r2SCAN molecular dynamics predicts that the recoil ejection of Ti from the surface of bare C54-TiSi2(001) (kick along the outward normal to the Ti atom, which has 2 Ti-Ti and 8 Ti-Si bonds to the surface and lies 0.07 Å below the highest atom, 1.57 nm² cell at 0 K, one trajectory after a recoil of 7.239 eV) has a strongest attractive force pulling the titanium atom back towards the surface of 2.87 eV/Å, an upward displacement of the Ti atom at maximum force of 0.61 angstrom, a polar angle of the outgoing velocity as the Ti comes free of 15 degrees, an in-plane Ek of the Ti recoil as it escapes the surface of 0.04 eV, a lattice kinetic energy as the departing Ti atom clears the slab of 0.46 eV and a displacement of the most displaced slab atom as the titanium atom clears the surface of 0.37 angstrom.